With PET-OMat-S (machine-learned potential), we obtain for monoclinic Ga₃InCo₂Y₄ (space group Cm) a volume of 21.3 Å³ per atom. Calculations on monoclinic WMg₂TeO₈ (space group P2) with r²SCAN yield a volume of 10.9 Å³ per atom. Calculations on tetragonal GaNiZr₄ (space group P4/mcc) with r²SCAN yield a volume of 19.4 Å³ per atom. With r²SCAN, we obtain for monoclinic Sn₂Ag₂Ba₃ (space group C2/m) a volume of 35.7 Å³ per atom.